First-principles data

When AlIr₆Y₂B₃ (P6̄m2) is calculated with rSCAN (remark: doubtful: it includes the strain energy of another functional's geometry), the energy of mixing from YIr3B2 and YIr3Al2 in the P6/mmm structure is 52.86 meV/atom. We ran DFT-LDA on AlIr₃YB (P6₃/mmc) (remark: doubtful: it includes the strain energy of another functional's geometry) and found that its energy of mixing from YIr3B2 and YIr3Al2 in the P6/mmm structure is 198.6 meV/atom.